First-principles data

silicon (100)-(2×1) with a single iodine on each dimer atom, etch step (*Si)2(*SiI)SiI + I(g) → (*Si)2SiI2 + *SiI• (I• breaking the Si-Si dimer bond), 1.18 nm² cell / r2SCAN+rVV10 (remark: includes the strain of a crowded layer; the saddle may be that of another motion) / zero-point correction to the activation barrier (from the adsorbed state): 0.00 eV
H-covered Si0.5Ge0.5(001)-2×1, strained to the lattice of Si (−2.0%), reaction PH3(g) + H* → PH2* + H2(g) (exchange with a surface group; the two bonds swap partners) at a surface Si atom, 2.36 nm² cell / r2SCAN+rVV10 (remark: one random arrangement of the alloy) / zero-point correction to the activation barrier (from the adsorbed state): -0.09 eV / zero-point correction to the transition-state energy (relative to the separated reactants): -0.05 eV / zero-point correction to the adsorption energy before reaction: 0.05 eV / zero-point correction to the reaction energy (from the separated reactants to the separated products): -0.10 eV
α-cristobalite SiO2(101) with 4.9 single silanols per nm², etch step (*O)2SiF2 + H2O(g) + H2O(g) → (*O)SiF2(OH) + *OH + H2O(g) (H2O breaking the Si-O back bond, with a second H2O as the proton's relay; once the site has reacted with 1 HF), 1.63 nm² cell / r2SCAN+rVV10 (remark: the saddle covers only a later part of the step; the saddle covers only part of the step) / zero-point correction to the activation barrier (from the adsorbed state): -0.06 eV / zero-point correction to the transition-state energy (relative to the separated reactants): 0.16 eV
H/Ge(110) surface, H-covered everywhere but the reaction site, reaction SiH2I2(g) → SiH2I* + I* (dissociative adsorption) at two bonded surface atoms (bare Ge and bare Ge), 1.36 nm² cell / r2SCAN+rVV10 / zero-point correction to the activation barrier (from the adsorbed state): -0.01 eV / zero-point correction to the transition-state energy (relative to the separated reactants): 0.00 eV / zero-point correction to the adsorption energy before reaction: 0.01 eV / zero-point correction to the reaction energy (from the separated reactants to the product): 0.03 eV